{"formula": "HfO2 layer on the (001) surface of silicon", "case": "added P atom (bonded to 2 Si at 2.20 to 2.21 Å with an angle of 104°; 0.4 Å into the Si from the interface) at a Si dangling bond (backed by two Si and one O) with P in place of the Si (charge -2; 0.4 Å into the Si from the interface) in a stack", "xc": "HSE06 ΔSCF", "remark": "atoms' shifts narrowly missed their lab check; one small model of the interface; includes a wider rearrangement of the stack", "core-level P 2p3/2 binding energy (from the valence band maximum of Si, calibrated to one measured line) [eV]": 126.57}